Simulation summary

clean Al(111), ordered monolayer of the phosphonic acid C7H9O3P (R-PO(OH)2 → RPO3H* + ½ H2, R = benzyl), 2-molecule cell, 4.84 molecules/nm² by optB88-vdW on rev-vdW-DF2 geometries (remark: not checked against measurements; noisy by about 0.05 eV) => bare-substrate work function 4.21 eV
bare RuO2(110), ordered monolayer of the carboxylic acid C5H10O2 (R-COOH → RCOO* + H*, R = butyl, H* on a surface anion), 5.1 molecules per nm², 2 per cell by optB88-vdW on rev-vdW-DF2 geometries (remark: not checked against measurements; r2SCAN+rVV10's magnetism here may be an artefact; noisy by about 0.05 eV) => bare-substrate work function 5.75 eV
bare WC(0001), ending in W, ordered monolayer of the phosphonic acid C10H6F17O3P (R-PO(OH)2 → RPO3H* + ½ H2, R = 1H,1H,2H,2H-perfluorodecyl), 1-molecule cell, 3.42 molecules/nm² by optB88-vdW on rev-vdW-DF2 geometries (remark: not checked against measurements; noisy by about 0.05 eV) => bare-substrate work function 5.07 eV
bare Ir(111), ordered monolayer of the phosphonic acid C10H6F17O3P (R-PO(OH)2 → RPO3H* + ½ H2, R = 1H,1H,2H,2H-perfluorodecyl), 2.24 molecules per nm², 1 per cell by r2SCAN+rVV10 on rev-vdW-DF2 geometries (remark: not checked against measurements) => bare-substrate work function 5.64 eV
adsorbate-free TiC(100), ordered monolayer of the amine C12H27N (R-NH2 → RNH2*, R = dodecyl), 1-molecule cell, 3.57 molecules/nm² by optB88-vdW on rev-vdW-DF2 geometries (remark: not checked against measurements; noisy by about 0.05 eV) => bare-substrate work function 4.71 eV